Computed values

crystal  case  method  remark  maximum energy along the proposed reaction path, relative to the gas-phase reactant [eV]
reaction Al(CH3CH(CH2)CH3)3* → Al(CH3CH(CH2)CH3)2* + CH3CH(CH2)CH3* on Al-terminated θ-CuAl2(001) precovered with 2.7 CH3CH(CH2)CH3 per nm²  1.83 nm² cell  optB88-vdW//rev-vdW-DF2  the same calculation in rev-vdW-DF2 missed its lab check on clean surfaces' barriers; the layer rearranges into a higher form than its reference, and a lower one may exist; the search may have missed a lower arrangement of the layer; no saddle, as the path falls straight to the products  -1.35
the reaction CF2O* → CFO* + F* on Rh(111)  -  RPBE//rev-vdW-DF2  no saddle was found on the path  0.38
the reaction SiI4* → SiI3* + I* on Si/Ti-terminated C54-TiSi2(131) (axes a < b < c)  -  r2SCAN+rVV10//rev-vdW-DF2  the same calculation in rev-vdW-DF2 missed its lab check; it probably has a faster way to split; no saddle, as the path falls straight to the products; a reactant or product has no intact minimum  -2.73
splitting of molecularly adsorbed O2 into 2 O adatoms on the Si-terminated (112) facet of tetragonal-phase WSi2  -  RPBE//rev-vdW-DF2  it probably has a faster way to split; no saddle, as the path falls straight to the products; a reactant or product has no intact minimum  -2.24
surface reaction SiH3OH_ads → SiH2OH_ads + H_ads on single-crystal Ru(10-11)  -  rev-vdW-DF2  this method missed its lab check; it probably has a faster way to split; no saddle, as the path falls straight to the products; a reactant or product has no intact minimum; further bonds break past the saddle  -2.71
BH3* → BH2* + H* on Ir(111) already carrying 7.8 × 10¹⁴ F adatoms/cm²  1.03 nm² cell  optB88-vdW//rev-vdW-DF2  the same calculation in rev-vdW-DF2 missed its lab check on clean surfaces' barriers; any barrier to entering the layer is left out; no saddle was found on the path  -2.31
MoOCl4* → MoOCl3* + Cl* on Mo(110) already carrying 6.2 × 10¹⁴ O adatoms/cm²  1.12 nm² cell  rev-vdW-DF2  this method missed its lab check on clean surfaces' barriers; no saddle, as the path falls straight to the products  -4.87
the reaction HF* → F* + H* on N-terminated ε-TaN(10-11)  -  rev-vdW-DF2  this method missed its lab check; no saddle, as the path falls straight to the products; a reactant or product has no intact minimum  -0.79